Simulation summary

crystal, case, method, remark, ⁷¹Ga quadrupole coupling constant (C_Q) [MHz]
amorphous InGaZnO4 of low density (5.24 g/cm³), "Ga atom (bonded to 4 O at 1.82 to 1.87 Å) (the lower in coupling of 2 such), defect-free, quenched sample 8", LAK on r²SCAN geometries, such values missed their lab check; a learned potential made the glass, -13.6